crystal	symmetry	system	method	remark	result
hexagonal B2NP	P-6m2, hexagonal	-	r2SCAN+D4	-	hole mass (harmonic mean over directions) 0.115 m_e
SiPBr	Ima2	-	PBE+D3(BJ)	doubtful	hole mass (harmonic mean over directions) 0.979 m_e
KNaSbNbO6	F-43m	-1.5% biaxial strain in the (110) plane	PBEsol	doubtful	hole mass (harmonic mean over directions) 1.416 m_e
monoclinic ScYSi2O7	C2, monoclinic	-	PBEsol	doubtful	hole mass (harmonic mean over directions) 2.395 m_e
monoclinic Zr3SiO8	C2/m, monoclinic	-	PBE	-	hole mass (harmonic mean over directions) 2.595 m_e
cubic titanium orthosilicate (TiSiO4)	F-43m, cubic	at 3 GPa	PBE	doubtful	hole mass (harmonic mean over directions) 1.648 m_e
NaCl-type cesium iodide	-	-	LDA	-	hole mass (harmonic mean over directions) 1.092 m_e
monoclinic ordered Mg0.5Zn0.5O	Cm, monoclinic	+1% (100) biaxial strain	r²SCAN	-	hole mass (harmonic mean over directions) 1.242 m_e; energy relative to the unstrained cell 1.489 meV/atom; mean in-plane stress, positive in tension 1.969 GPa